monoclinic MgInSiN3 [Cc] by DFT (r2SCAN) -> formation energy from the elements -0.89 eV per atom
MnAu2Sn6 [Immm] by MACE-MPA-0 (machine-learned potential) (remark: doubtful: it relaxed to a cell whose proportions differ from the given one's by over 8%) -> formation energy from the elements -0.07 eV per atom
Sr2La6Li3Mg [I4mm] by PET-OMat-S (machine-learned potential) -> formation energy from the elements 0.10 eV per atom
orthorhombic BaEuCu2Ga4 [Amm2] by DFT (r2SCAN) -> formation energy from the elements -0.41 eV per atom
tetragonal SrHfPd2 [P4/mmm] by DFT (r2SCAN) -> formation energy from the elements -0.64 eV per atom
tetragonal BaGeP2 [I-42d] by DFT (PBEsol) -> formation energy from the elements -0.60 eV per atom
orthorhombic Hf2TaWSi2 [Pmn2_1] by BLYP (remark: doubtful: it includes the strain energy of another functional's geometry) -> formation energy from the elements -0.51 eV per atom
tetragonal AuCu4Zn4 [I4/mmm] by hybrid DFT (HSE06) -> formation energy from the elements -0.12 eV per atom
monoclinic Sc8SnSiGe2S4 [C2/m] by MACE-MPA-0 (machine-learned potential) -> formation energy from the elements -1.27 eV per atom
Tl2VF6 [Fm-3m] by DFT (r2SCAN) -> formation energy from the elements -2.66 eV per atom
monoclinic HfZr4Se10 [C2/m], 2D form, 1-layer-thick film by rVV10 -> formation energy from the elements -1.20 eV per atom
monoclinic Ba6Zn3InGe4 [C2] by hybrid DFT (HSE06) (remark: doubtful: it includes the strain energy of another functional's geometry) -> formation energy from the elements -0.50 eV per atom
monoclinic Sr5MgSn2O [Cm] by DFT (PBEsol) -> formation energy from the elements -0.98 eV per atom
monoclinic PtV2Te6 [C2/m], 2D form, 1-layer-thick film by PET-OMat-S (machine-learned potential) (remark: doubtful: it includes the strain energy of another functional's geometry) -> formation energy from the elements -0.33 eV per atom
orthorhombic AgCd2GaO4 [Aem2] by TPSS (remark: doubtful: it includes the strain energy of another functional's geometry) -> formation energy from the elements -1.05 eV per atom
cubic RaTe [Fm-3m] by hybrid DFT (HSE06) -> formation energy from the elements -1.91 eV per atom